Computed values

rev-vdW-DF2 run on SiN(C(CH3)(NCH(CH3)2))(CH(CH3)2) adsorbed on the Si termination of NiSi2(111) (remark: this method missed its lab check) finished: formation energy (against CH4(g), NH3(g), SiH4(g) and H2(g)) = 5.53 eV
GGA-PBEsol run on Ir (Fm-3m), randomly placed interstitial C atoms, 2.9 per 100 lattice sites finished: shortest distance from C to the nearest C = 2.84 Å, shortest distance from C to the nearest Ir = 1.97 Å, shortest distance from Ir to the nearest Ir = 2.60 Å
optB88-vdW//rev-vdW-DF2 run on AlHCl2 adsorbed on the Mo(110) surface (remark: the same calculation in rev-vdW-DF2 missed its lab check; some starts fell apart, so it may be short-lived) finished: adsorption energy (negative if bound) = -2.54 eV, formation energy (against Al(s), HCl(g) and H2(g)) = -4.45 eV
ωB97M-V//ωB97X-D3(BJ) run on the gas-phase dissociative electron attachment e⁻ + CBr2I → CBr2 + I⁻ (remark: not checked against measurements) finished: thermochemical threshold energy at 0 K = -1.28 eV
r²SCAN run on beta-silicon nitride, C_N, at the N site with 3 Si neighbors (average distance 1.74 Å), spin moment 1 μB in the 0 charge state and 0 μB in the -1 charge state, with the 0 charge state in a metastable structure finished: mass-weighted displacement ΔQ between the charge states (0/-1) = 0.89 amu^½ Å, largest displacement of an atom between the charge states (0/-1) = 0.07 Å
transition-state theory on rev-vdW-DF2//r2SCAN+rVV10 run on bare Cu(111) slab, reaction HfCp(NMe2)3 → Hf(C5H5)(NMe2)2* + NMe2* (HfCp(NMe2)3 = (cyclopentadienyl)tris(dimethylamido)hafnium) at a full inhibitor layer of iodoethane (bound by EtI → C2H5* + I*; 2.7 per nm²), at a gas pressure of 10 Pa, in a 1.48 nm² simulation cell (remark: not checked against measurements; a structure isn't fully relaxed; from a constrained structure, not a true saddle; the final products' energy is unknown; the inhibitors move aside, over an unknown barrier; with estimated vibrations) finished: log10 of the net rate per site in s⁻¹, ignoring competing reactions (150 °C) = -21.9, log10 of the net rate per site in s⁻¹, ignoring competing reactions (250 °C) = -18.8, log10 of the net rate per site in s⁻¹, ignoring competing reactions (350 °C) = -16.6
r2SCAN+rVV10 run on GaMe3 adsorbed on Ge(100)-(2×1), with one OH and one H on each dimer, and every OH on the same side of the row, non-dissociative adsorption, θ = 0.78 nm⁻² (remark: at best metastable, as a reacted form is lower in r2SCAN+rVV10) finished: shortest bond from adsorbate Ga to surface O = 2.10 Å, largest change in Ga-C bond length on adsorption = 0.034 Å
rev-vdW-DF2 run on hydroxylated α-cristobalite SiO2(101) (single silanols, 4.9 OH/nm²), band of the torsion of OH bonded to Mo (one mode per cell) at the reacting site after the step O-MoCl4* + H2O + H2O → O-MoCl3(OH)* + HCl + H2O (earlier: MoCl5 binds at O-H and loses Cl as HCl), cell area 1.6 nm² (remark: not checked against measurements; the product may have lower forms) finished: infrared intensity (per cell, field normal to the surface) = 47 km/mol
r²SCAN run on amorphous mixed oxide of indium, gallium and zinc in the atomic proportions 2:1:1, Zn atom (bonded to 4 O; 3.61 Å from the defect) at an O vacancy (charge +2; the missing O was bonded to 3 In and 1 Zn; nearest metals In at 2.4 Å, Zn at 2.5 Å, In at 2.6 Å, In at 2.6 Å and In at 3.4 Å) (remark: not checked against measurements; a learned potential made the glass; without the cell's charged background, about 0.2 eV higher per unit of positive charge; with the core hole its sign may differ) finished: initial-state Zn 1s binding-energy shift (relative to its element's mean in the defect-free film) = 0.19 eV, initial-state Zn 1s binding-energy shift (relative to the same atom without the defect) = 0.03 eV
DFT-LDA run on rutile TiO2, (111) film at 0% biaxial strain, space group P42/mnm, the ideal rutile cell's axes a ≤ b (remark: the same calculation in r2SCAN+rVV10 missed its lab check; r2SCAN+rVV10 missed a lab check of how strain shifts anatase's soft mode; undoped rutile TiO2 comes out much too soft) finished: soft-mode frequency along a = 129 cm-1, soft-mode frequency along b = 129 cm-1, soft-mode frequency along c = 123 cm-1, soft-mode share of the ionic permittivity along a = 0.49, soft-mode share of the ionic permittivity along b = 0.49, soft-mode share of the ionic permittivity along c = 1
RPBE//rev-vdW-DF2 run on the reaction RuO4(g) + 4 H2(g) → Ru(s) + 4 H2O(g) (remark: this method missed its lab check, putting depositions too far uphill) finished: electronic reaction energy = -5.98 eV, reaction free energy with each gas at 1 bar (200 °C) = -5.02 eV, reaction free energy with each gas at 1 bar (300 °C) = -4.97 eV, reaction free energy with each gas at 1 bar (400 °C) = -4.91 eV
r2SCAN+rVV10 run on a free-standing (101) film of 16 cation layers cut from polar orthorhombic (Pca21) HfO2, polar axis c, bare, faces named by its polarization as cut (remark: not checked against measurements; the film left that phase as it relaxed, and what it became depends on the search; the phase may yet survive in DFT; a lower form may have been missed) finished: mean cation Bader charge in cation layer 13 (counted from the polarization's positive face) = 2.66 e, mean cation Bader charge in cation layer 14 (counted from the polarization's positive face) = 2.66 e, mean cation Bader charge in cation layer 15 (counted from the polarization's positive face) = 2.65 e, mean cation Bader charge in cation layer 16 (counted from the polarization's positive face) = 2.57 e